DFT results

| formula | system | method | remark | result |
|---|---|---|---|---|
| hydroxylated monoclinic HfO₂(1̄11) slab carrying 2.3 terminal OH groups, 2.3 bridging OH groups and 2.3 H₂O molecules per square nanometer of surface | C atom (in C9H17N2Zr; bonded to H, 2 C and Zr; one of 5 alike) of the adsorbed product of the step O-H* + ZrCp(NMe2)3 → O-Zr(C5H5)(NMe2)2* + HNMe2, at a coverage of 0.76/nm² | PBEsol ΔSCF on r2SCAN+rVV10 geometries | its lab check passed, but had no case like this; the product may have lower forms | core-level C 1s binding energy (from the vacuum level of the adsorbate-free surface, calibrated to one measured line) 289.37 eV |
| Si(100)-(2×1), with one NH2 and one H on each dimer, and every NH2 on the same side of the row | C atom (bonded to H, O and 2 C) of intact adsorbed AlMe2(OiPr), coverage 0.85 per nm² | PBEsol ΔSCF on r2SCAN+rVV10 geometries | its lab check passed, but had no case like this | core-level C 1s binding energy (from the vacuum level of the adsorbate-free surface, calibrated to one measured line) 290.09 eV |
| Mo(110) (clean surface) | C atom (in C8H20N2Si; bonded to H, N and C, and to 3 Mo of the surface) of reacted SiH2(NEt2)2 (split into C8H21N2Si (on Mo) and H (on Mo)), at a coverage of 0.65/nm² | PBEsol ΔSCF on r2SCAN+rVV10 geometries | its lab check passed, but had no case like this; other products may be lower | core-level C 1s binding energy (from the Fermi level, calibrated to one measured line) 285.38 eV |
| pristine C54 TiSi₂(001) | C atom (bonded to 3 H and Zn, and to Ti of the surface; one of 2 alike) of intact adsorbed ZnMe2, at a coverage of 0.64/nm² | PBEsol ΔSCF on r2SCAN+rVV10 geometries | its lab check passed, but had no case like this; the thin slab distorts; the surface is metastable, as it has a lower form | core-level C 1s binding energy (from the Fermi level, calibrated to one measured line) 284.02 eV |
| bare β-Si3N4(0001) | C atom (bonded to 3 C) of intact adsorbed Pt(MeCp)Me3, coverage 0.67 per nm² | PBEsol ΔSCF on r2SCAN+rVV10 geometries | its lab check passed, but had no case like this; the surface is metastable, as it has a lower form; partly dissociated, with a bond stretched by over 18%; at best metastable, as a reacted form is lower | core-level C 1s binding energy (from the vacuum level of the adsorbate-free surface, calibrated to one measured line) 290.69 eV |
| hydroxylated monoclinic ZrO2(-111), with 4.5 bridging OH per nm² | C atom (in C9H17N2O3Zr; bonded to 2 H, N and O) of the adsorbed product of the step O-Zr(C5H5)(NMe2)2* + O3 → O-Zr(C5H5)(NMe2)(NMeCH2-OOOH)* (earlier: ZrCp(NMe2)3 binds at O-H and loses NMe2 as HNMe2), coverage 0.75 per nm² | PBEsol ΔSCF on r2SCAN+rVV10 geometries | its lab check passed, but had no case like this; the product may have lower forms | core-level C 1s binding energy (from the vacuum level of the adsorbate-free surface, calibrated to one measured line) 291.44 eV |
| α-cristobalite SiO₂(101) surface with 4.9 single silanol groups per nm² | C atom (in a molecule with no bond to the surface; bonded to 3 H and Si) of intact adsorbed SiHMe(OEt)2, at a coverage of 0.61/nm² | HSE06 ΔSCF on r2SCAN+rVV10 geometries | its lab check passed, but had no case like this | core-level C 1s binding energy (from the vacuum level of the adsorbate-free surface, calibrated to one measured line) 290.22 eV |
| Ru(0001)-(2×2) with 0.25 ML of O in hcp sites | C atom (bonded to 2 H, N and C) of intact adsorbed HNEtMe, at a coverage of 0.99/nm² | RPBE ΔSCF on r2SCAN+rVV10 geometries | its lab check passed, but had no case like this | core-level C 1s binding energy (from the Fermi level, calibrated to one measured line) 285.44 eV |